Simulation summary

Q: What does r²SCAN-D4//ωB97X-D3(BJ) give for the gas-phase reaction e + RuH → H⁺ + Ru + 2e (remark: not checked against measurements; an atom's spin-orbit lowering may be too small)?
A: The thermodynamic threshold (T = 0 K) is 16.31 eV.

Q: What does rev-vdW-DF2 give for ZrI3 adsorbed on Si-terminated ZrSi2(021) (axes c < a < b)?
A: The ΔZPVE on adsorption is 0.02 eV, the net Bader charge of the adsorbate is 0.02 e, the ΔΦ upon adsorption (1 adsorbate per 0.92 nm²) is 0.06 eV and the highest unscaled harmonic adsorbate frequency ω$_{max}$ is 204 cm-1.

Q: What does LAK ΔSCF on r²SCAN geometries give for a Zn atom (with a share of the trapped electrons; neighbours O at 2.03, 2.05 and 2.09 Å; nearest metal In at 2.57 Å; 2.01 Å from the defect) at an O vacancy holding one H (charge -1; as H on metal; the missing O was bonded to 3 In and 1 Zn; nearest metals In at 1.7 Å, Zn at 2.0 Å, In at 2.5 Å, In at 2.7 Å and In at 2.8 Å) in amorphous InGaZnO4 of low density (5.53 g/cm³) (remark: not checked against measurements; a learned potential made the glass; it may ionize in a larger cell; metals trap two of the electrons, and in HSE06 such forms are almost never as stable as charge +1; without the cell's charged background, about 0.2 eV higher per unit of positive charge)?
A: The Zn 2p binding energy relative to the average for zinc in the defect-free film is 0.07 eV.

Q: What does RPBE give for Cl at the coincidence interface of Mo(110) with Si-terminated 3C-SiC(111) (one solute atom per 0.84 nm², matched at 6:5 surface cells, rotated by 19.5°, SiC strained by 2.3% and 0.2%) (remark: not checked against measurements; an idealized interface, with no sites tried inside the SiC)?
A: The segregation energy at the most stable site, relative to a substitutional site in bulk Mo (negative = favorable segregation) is -2.25 eV.

Task: estimate the hybrid DFT (HSE06) result for a cobalt interstitial (Co$_\text{i}$) in monoclinic hafnium(IV) oxide (charge +2, spin 1/2, about Ci symmetry, nucleus: Co with 4 O at 1.87 to 1.89 Å and 2 Hf at 2.53 Å, part of the defect and with the most spin).
Answer: Voronoi atomic spin population ρ 1.006 electrons, atomic s spin population ρ$_{s}$ (PAW sphere) 0.027 electrons, PAW-sphere p spin population of the atom 0.009 electrons and d-orbital spin population in the atom's PAW sphere 0.955 electrons

Q: What does r²SCAN on r²SCAN+rVV10 geometries give for one CH4 molecule in amorphous Si$_{36}$N$_{22}$C$_{28}$H$_{54}$ (SiCN:H, [H] = 39 at.%) (lowest-energy site in one cell, centered 2.33 Å from the nearest atom of the pristine glass, shortest H–H contact 2.15 Å) (remark: not checked against measurements; the glass is a bond-switching model)?
A: The solution energy (relative to the free gas, negative if bound) is 0.06 eV.

Q: What does detailed balance with unit sticking on r²SCAN+rVV10//rev-vdW-DF2 give for CpH adsorbed on Ru/Si-terminated CsCl-type RuSi(110) (remark: the same calculation in rev-vdW-DF2 missed its lab check on binding energies)?
A: The desorption rate constant at 200 °C, log10(k/s⁻¹) is 2.7, the desorption rate constant at 300 °C, log10(k/s⁻¹) is 5.4 and the desorption rate constant at 400 °C, log10(k/s⁻¹) is 7.2.

Q: What does DFT (PBEsol) give for monoclinic (P21/c) Hf0.5Zr0.5O2 with Al on 12.5% of the cation sites and W on 6.25% of the cation sites (stress-free, one quasi-random Hf13Zr13Al4W2O64 cell) (remark: not checked against measurements)?
A: The mean electronic dielectric constant is 5.09.

Task: estimate the PBEsol (partly with r²SCAN force constants) + T-matrix and Boltzmann transport result for a chromium-on-indium substitution (CrIn) in bixbyite diindium trioxide (Ia$\bar{3}$) (C2-symmetric In site, charge +1, 2 unpaired electrons, no free-carrier scattering, 1e20 defects/cm³) (remark: the same calculation in r2SCAN missed its lab check on dopants that give free carriers; the defect's scattering is probably a little low; leaves out scattering by the defect's spin or reorientation).
Answer: phononic thermal conductivity k$_{ph}$ at 200 K 19.7 W/m-K, phononic thermal conductivity k$_{ph}$ at 400 K 8.75 W/m-K and phononic thermal conductivity k$_{ph}$ at 600 K 5.88 W/m-K

Task: estimate the harmonic transition-state theory on r²SCAN+rVV10//rev-vdW-DF2 result for the elementary step CNH$_{2}$* + * → CNH* + H* on tetragonal WSi$_{2}$(112) with Si termination (remark: the same calculation in rev-vdW-DF2 missed its lab check on barriers; the surface itself rearranges).
Answer: log10 k$_{f}$(200 °C) in s⁻¹ 2.7, log10 k$_{f}$(300 °C) in s⁻¹ 4.5, log10 k$_{f}$(400 °C) in s⁻¹ 5.8 and log10(k$_{rev}$/s⁻¹) at 300 °C, per site at unit coverages 1.2

Q: What does scalar-relativistic MP2 give for an isolated system of one neutral germanium atom and one neutral bismuth atom (lowest-energy state found, with respect to the isolated atoms) (remark: not checked against measurements; lacks spin-orbit coupling, which matters here)?
A: The interaction energy at a separation of 1.1 Å is 140.9 eV, the interaction energy at a separation of 1.2 Å is 89.43 eV, the interaction energy at a separation of 1.3 Å is 57.26 eV, the interaction energy at a separation of 1.4 Å is 36.64 eV, the interaction energy at a separation of 1.5 Å is 23.13 eV and the interaction energy at a separation of 1.6 Å is 14.15 eV.

Task: estimate the r²SCAN ΔSCF on r²SCAN+rVV10 geometries result for a Ga atom (in C4H10Ga; bonded to 2 C, and to 2 Ni and Al of the surface) of reacted GaEt3 (split into C4H10Ga (on Al and Ni) and C2H5 (on Al and Ni)) on clean NiAl(110) slab (adsorption density 1.08 nm⁻²) (remark: not checked against measurements; other products may be lower).
Answer: core-level Ga 2p3/2 binding-energy shift (relative to Ga bonded to 3 C in gaseous GaEt3, after adding the adsorbate-free surface's work function) -1.90 eV, initial-state part of the Ga 2p3/2 shift (relative to Ga bonded to 3 C in gaseous GaEt3, after adding the adsorbate-free surface's work function) 1.02 eV and final-state (screening) part of the Ga 2p3/2 shift (relative to Ga bonded to 3 C in gaseous GaEt3, after adding the adsorbate-free surface's work function) -2.92 eV

Task: estimate the DFT (PBEsol) result for the bcc W(110)/bcc Ta(110) (7 ML)/bcc W(110) trilayer (bottom-to-top order, ≤2.7% strain, close-packed directions aligned) (remark: the same calculation in r2SCAN missed its lab check; an idealized interface).
Answer: work of adhesion W$_{ad}$ at the Ta/upper W interface 6.56 J m-2

Q: What does ωB97M-V//PBE0-D3(BJ) give for the gas-phase reaction InMe2(OiPr) + HF → InMeF(OiPr) + CH4 (remark: not checked against measurements; the barrier from the reactants' complex may be much higher)?
A: The one-step activation enthalpy at 298 K relative to the separated reactants is 20.6 kJ mol⁻¹, the one-step Gibbs free energy barrier at 298 K and 1 bar relative to the separated reactants is 65 kJ mol⁻¹, the one-step Gibbs free energy barrier at 500 K and 1 bar relative to the separated reactants is 95 kJ mol⁻¹ and the one-step Gibbs free energy barrier at 700 K and 1 bar relative to the separated reactants is 126 kJ mol⁻¹.

Q: What does r²SCAN+rVV10 give for the reaction Mo(CO)6 → MoC6O6(NH2)* (in which the surface's Si-N bond parts, with what it took from the surface in brackets) at a full inhibitor layer of 2,2,6,6-tetramethyl-3,5-heptanedione (enol) (bound by Hthd + NH2* → C11H19O2* + NH3; 1.7 per nm²), less one molecule per cell, on a-Si$_{3}$N$_{4}$ with 4.3 NH$_{2}$/nm² and 4.3 NH/nm² (1.16 nm² supercell) (remark: not checked against measurements; its edge-sharing tetrahedra may be unusually reactive; one patch of a glass that a learned potential made; the reference layer relaxed to a lower form; the slab has a lower form)?
A: The E$_{TS}$ − E(separated reactants) is 0.96 eV, the activation energy E$_{a}$ referenced to the adsorbed state is 1.62 eV, the ΔE‡ shift of the TS level by the inhibitor (inhibited − uninhibited, best site on each) is -0.04 eV and the energy change of reaction from isolated reactants to adsorbed products is -0.55 eV.

Task: estimate the PBEsol on r²SCAN+rVV10 geometries result for a free-standing (101) film of 6 cation layers cut from tetragonal (P42/nmc) HfO2 (indexed on a 3.6 × 3.6 × 5.2 Å cell, bare, doped with 1 Ca for Hf and 1 O vacancy per 45 Å² cell, dopants in the outermost cation layer) (remark: the same calculation in r2SCAN+rVV10 missed its lab check; includes the doped film's leaving its phase; the doped film is only metastable with the dopants in the middle).
Answer: segregation energy from the film's middle (negative if favorable) -2.180 eV per Ca

Q: What does TASK give for an O dangling bond (backed by one Hf) near the interface of amorphous HfO2 on monolayer MoS2 (2.0 Å into the amorphous HfO2 from interface 1) (remark: one site in one model; the same calculation in HSE06 missed its lab check)?
A: The U_eff (q = 0) is 0.22 eV.

Task: estimate the LAK with a full core hole on r²SCAN geometries result for an O atom (neighbours Ga at 1.84 Å (which has 4 O), Zn at 2.19 Å (4 O), In at 2.26 Å (5 O), In at 2.35 Å (5 O); 2.91 Å from the defect) at an O vacancy (charge 0; the missing O was bonded to 2 In, 1 Ga and 1 Zn; nearest metals Ga at 1.7 Å, In at 2.0 Å, In at 2.2 Å, Zn at 2.2 Å and Zn at 3.1 Å) in non-crystalline In–Ga–Zn oxide with [In]:[Ga]:[Zn] = 2:1:1 (broadened by 1 eV, energy scale aligned to the experimental peak of ZnO) (remark: such values missed their lab check; a learned potential made the glass; it may ionize in a larger cell).
Answer: rising-edge energy at 0.25 Mb in the O K-edge absorption spectrum 531.39 eV, O K-edge XAS intensity-weighted average energy (IWAE, 528–548 eV) 538.22 eV, O K-edge XAS peak position (1st of 3 peaks) 532.4 eV, energy of the 2nd of 3 peaks in the O K-edge XANES 533.7 eV and O K-edge photoabsorption peak location (no. 3 of 3) 539.3 eV

Task: estimate the CCSD(T)//ωB97X-D3(BJ) result for the gas-phase ion-pair process e⁻ + BF(NH$_{2}$) → BF⁺ + NH$_{2}$⁻ + e⁻ (remark: not checked against measurements).
Answer: thermodynamic threshold (T = 0 K) 13.61 eV

Task: estimate the r²SCAN+rVV10 result for a polar o-phase (Pca21) Hf$_{0.5}$Zr$_{0.5}$O$_{2}$ (110) film with 8 layers of metal ions and vacuum on both sides (polar c axis, layer-by-layer Hf/Zr ordering, 3 adsorbed HF per face per 37 Å² surface unit cell) (remark: not checked against measurements).
Answer: average metal–OH bond length of surface μ_3-OH 2.27 Å, avg. OH Bader charge (at the surface, bound to 3 cations) -0.67 e, mean surface M–(μ_1-H$_{2}$O) distance 2.24 Å and average net charge from Bader analysis of surface H$_{2}$O coordinated to 1 metal center 0.05 e

Q: What does hybrid DFT (HSE06) give for N on O's site in rutile SnO2 (P42/mnm) (charge +1, spin 1, about Cs symmetry, nucleus: Sn with 5 O at 2.00 to 2.07 Å and 1 N at 2.16 Å, 2.16 Å from the atom with the most spin) (remark: this charge is never the stable one)?
A: The Voronoi atomic spin population ρ is -0.005 electrons, the atomic s spin population ρ$_{s}$ (PAW sphere) is -0.009 electrons, the PAW-sphere p spin population of the atom is -0.010 electrons, the d-orbital spin population in the atom's PAW sphere is 0.005 electrons and the f-orbital spin population in the atom's PAW sphere is 0.004 electrons.

Q: What does ωB97M-V//PBE0-D3(BJ) give for the gas-phase reaction IrCl(PF3)2 + NH3 → Ir(NH2)(PF3)2 + HCl (remark: not checked against measurements)?
A: The heat of reaction at 298 K (ΔH, negative if exothermic) is 56.3 kJ mol⁻¹, the reaction free energy at 298 K and 1 bar is 59 kJ mol⁻¹, the reaction free energy at 500 K and 1 bar is 60 kJ mol⁻¹ and the reaction free energy at 700 K and 1 bar is 60 kJ mol⁻¹.

Q: What does transition-state theory on optB88-vdW//r²SCAN+rVV10 (no better than guessing on published processes) give for the initial uptake of bis(ethylcyclopentadienyl)ruthenium after the inhibitor 1,3-dimethylimidazol-2-ylidene (100 Pa; a layer with a one-molecule gap in each cell wherever it stays) on bare Cu(111) versus methylated amorphous SiO2 (a model of SiOCH), with 2.8 Si-CH3 and 1.4 OH per nm² (precursor at 10 Pa) (remark: r2SCAN+rVV10 missed its lab check on sticking probabilities; first steps on ideal surfaces, not a film's selectivity; one patch of a glass that a learned potential made; the slab may have a lower form; this approach missed its lab check on selectivity; uptake on Cu(111) is rough; uptake on SiOCH may be too high)?
A: The log10 of the Cu(111)/SiOCH uptake rate ratio at 250 °C is 2.9 and the log10 of the Cu(111)/SiOCH uptake rate ratio at 350 °C is 1.7.

Task: estimate the DFT (r2SCAN) result for a suspended (110)-oriented film, 0.7 nm in thickness, of titanium monoaluminide (TiAl) (P4/mmm) (5 atomic layers thick, Al-terminated on both sides, indices refer to the four-atom unit cell) (remark: magnetic here, unlike the bulk, perhaps spuriously).
Answer: optimized spacing between layers 1 and 2, counted from the top surface 1.278 Å, optimized spacing between layers 2 and 3, counted from the top surface 1.433 Å and optimized spacing between layers 3 and 4, counted from the top surface 1.433 Å

Task: estimate the LAK ΔSCF on r²SCAN geometries result for an In atom (neighbours O at 2.14, 2.20, 2.21, 2.33, 2.41 and 2.48 Å; H at 1.84 Å; nearest metal In at 3.33 Å; 1.84 Å from the defect) at interstitial H (charge -1; as H on metal; nearest metals In at 1.8 Å, In at 2.0 Å, Ga at 2.8 Å, In at 3.0 Å and Ga at 3.7 Å) in a-InGaO (In:Ga = 3:1) (remark: not checked against measurements; a learned potential made the glass; usually not the lowest form at this charge; without the cell's charged background, about 0.2 eV higher per unit of positive charge).
Answer: In 3d binding energy relative to the average for indium in the defect-free film -0.27 eV

Q: What does rev-vdW-DF2 give for Ir(MeCp) adsorbed on Ir(111) precovered with 5.0 O per nm² (1.61 nm² cell) (remark: this method missed its lab check on clean surfaces)?
A: The formation energy w.r.t. Ir(s) + CH$_{4}$(g) + H$_{2}$(g) is 5.34 eV.

Task: estimate the HSE06 on r²SCAN+rVV10 geometries result for polar orthorhombic (Pca21) ZrO2 with In on 6.25% of the cation sites and Ta on 6.25% of the cation sites (stress-free, one quasi-random Zr28In2Ta2O64 cell, lowest unconstrained path found for polarization reversal in 32 formula units).
Answer: calculated bandgap (at the transition state) 5.48 eV

Task: estimate the ωB97M-V//r²SCAN+rVV10 result for In(acac)3 on a hydroxylated α-Al$_{2}$O$_{3}$(0001) slab with 15.3 nm⁻² bridging OH (molecularly adsorbed at 0.73 per nm²) (remark: not checked against measurements).
Answer: adsorption energy E$_{ads}$ (negative = exothermic) -2.07 eV

Q: What does rev-vdW-DF2 give for a bilayer of WSSe (S-W-Se from the bottom) on WSe2 sliding from AbA BaB to AbA CbC stacking (sites lettered from the bottom, anions in capitals, strained to a common lattice) (remark: not checked against measurements)?
A: The lattice constant a is 3.265 Å, the change in the potential step ΔV = V(vacuum above) − V(vacuum below) is -14.7 mV and the 2D switchable OOP polarization (half the absolute change in dipole moment per area) is 0.065 pC/m.

Q: What does hybrid DFT (HSE06) give for a rhenium-on-zirconium substitution (ReZr) in monoclinic zirconium(IV) oxide (P2$_{1}$/c)?
A: The closest rhenium–oxygen distance, charge state 0 is 1.96 Å, the displacement of Re from the lattice site in charge state 0 is 0.25 Å, the closest rhenium–oxygen distance, charge state -1 is 2.00 Å and the displacement of Re from the lattice site in charge state -1 is 0.23 Å.

Task: estimate the transition-state theory on r²SCAN+rVV10 (no better than guessing on published processes) result for the initial uptake of Mo(CO)6 after the inhibitor bis(dimethylamino)dimethylsilane (100 Pa; a full layer wherever it stays) on bare Mo(110) versus amorphous SiO2 with 4.1 OH per nm² (precursor at 10 Pa) (remark: this method missed its lab check on sticking probabilities; first steps on ideal surfaces, not a film's selectivity; one patch of a glass that a learned potential made; the slab has a lower form; this approach missed its lab check on selectivity; uptake on Mo(110) is rough; uptake on SiO2 may be too high).
Answer: log10 of the Mo(110)/SiO$_{2}$ uptake rate ratio at 150 °C 7.6, log10 of the Mo(110)/SiO$_{2}$ uptake rate ratio at 250 °C 5.8 and log10 of the Mo(110)/SiO$_{2}$ uptake rate ratio at 350 °C 4.6

Task: estimate the DFT (r2SCAN) result for a phosphorus-on-silicon substitution complexed with interstitial oxygen (P$_\text{Si}$–O$_\text{i}$) in alpha-quartz silicon(IV) oxide (q = -1).
Answer: Bader charge on a single O atom at 0.8 Å from the defect centre -1.53 e, average Bader charge of 2 O atoms 1.8 Å from the defect center -1.55 e, Bader charge on a single Si atom at 2.1 Å from the defect centre 3.22 e, Bader charge on a single O atom at 2.1 Å from the defect centre -1.57 e, Bader charge on a single O atom at 2.2 Å from the defect centre -1.57 e and Bader charge on a single Si atom at 2.9 Å from the defect centre 3.23 e